Task: estimate the LDA result for ScAgZnAl (F-43m).
Answer: mean atomic volume 16.0 Å3/atom